Q: What does PET-MAD-S 1.6 (machine-learned potential) give for ordered Hg0.2Mg0.8S0.6Se0.4 [#44]?
A: The volume is 24.8 Å³/atom.

Q: What does r²SCAN give for CoNiPd2 [#187] (remark: doubtful: two programs disagree under PBEsol)?
A: The energy of formation is 0.09 eV/atom.

Q: What does PBEsol give for IrPtGe2Si2 [#166] (-1.2% (0001) biaxial strain)?
A: The volume is 16.3 Å³/atom.

Task: estimate the optB86b-vdW result for VFeIrNi [#47] (-1% (001) biaxial strain) (remark: doubtful).
Answer: density of states within about 0.2 eV of the Fermi level 0.696 states/eV per atom, mean Fermi velocity 3.135 10⁵ m/s, spin polarisation near the Fermi level -25.23 % and largest spin moment on one atom 1.843 μB

Task: estimate the rev-vdW-DF2 result for WSn3Se8 [#156].
Answer: volume 25.1 Å³/atom

Task: estimate the LDA result for Ga3Al5N7Sb [P3m1].
Answer: calculated band gap 0.00 eV

Task: estimate the r²SCAN result for Y2WMoSi2C [Cm].
Answer: shortest distance from C to its first shell of neighbours 1.996 Å and longest distance from C to its first shell of neighbours 2.014 Å

Q: What does r²SCAN give for CaIn2SiO6 [#9] (under an applied pressure of 2 GPa) (remark: doubtful)?
A: The hole mass (harmonic mean over directions) is 2.341 m_e.

Q: What does PET-OMat-S (machine-learned potential) give for La3Rh2ZnGa2 [#8]?
A: The volume is 23.6 Å³/atom.

Q: What does SCAN+rVV10 give for ZnO (-2.4% (10-10) biaxial strain)?
A: The mean electron mass is 0.18 m_e.
Experimentally, unstrained ZnO (P63mc) has an electron mass of 0.28 m_e (density-of-states).

Q: What does SCAN give for BeO [P42/mnm] (+3% biaxial strain in the (100) plane, other dimensions held)?
A: The hole mass (harmonic mean over directions) is 1.318 m_e, the median energy of the optical transitions is 14.62 eV, the energy relative to the unstrained cell is 19.08 meV/atom and the mean in-plane stress, positive in tension is 14.49 GPa.

Task: estimate the SG4 result for ordered In0.75Al0.25B2 [#191].
Answer: density of states within about 0.4 eV of the Fermi level 0.267 states/eV per atom

Task: estimate the HISS result for Na2Ge4O9 [#29].
Answer: calculated smallest direct gap 5.740 eV and hole mass (harmonic mean over directions) 2.099 m_e

Q: What does LDA give for Ba2Sr2Zn [I4/mmm] (+2.25% uniaxial strain along [100], other dimensions held)?
A: The density of states within about 0.2 eV of the Fermi level is 1.237 states/eV per atom.

Q: What does HSE06 give for RbHg2ScTe4 [I222] (+0.75% shear strain between [010] and [100])?
A: The calculated band gap is 2.06 eV.

Q: What does r²SCAN give for Ga4Si3GeO14 [R-3m]?
A: The onset of strong absorption (10 per μm) is 4.606 eV, the reflectance at 589 nm is 11.41 %, the refractive index at 589 nm is 2.020, the extinction coefficient at 589 nm is 0.000, the refractive index at 193 nm is 2.106 and the extinction coefficient at 193 nm is 0.500.